GFN1-xTB (tight binding) predicts that 4H-silicon carbide (starting from the P63mc structure) has an energy difference ΔE with respect to the P3m1 phase of -658.3 meV/atom.